Simulation summary

α-cristobalite SiO₂(101) surface with 4.9 single silanol groups per nm², band of the Si-O stretch of O bonded to Hf and Si (mixed with the Hf-O stretch of O bonded to Hf and Si; one mode per cell) at the reacting site after the step O-H* + HfI4 → O-HfI3* + HI, simulation cell of 1.6 nm² by r2SCAN+rVV10 (remark: not checked against measurements; the product may have lower forms) => infrared intensity (per cell, field normal to the surface) 450 km/mol